| Compound | Symmetry | Case | Functional | Remark | Result |
|---|---|---|---|---|---|
| BaMgP₂ | Pnma | (011)-oriented surface | r²SCAN+rVV10 | - | IP 2.43 eV |
| TlYbZnCl₇ | P1̄ | - | DFT-r2SCAN | the magnetic order is undecided | largest atomic magnetic moment 0.87 Bohr magnetons; saturation magnetisation μ_0M_s 0.02 T; ferromagnetic stabilization energy relative to the lowest competing magnetic order -2 meV per magnetic atom |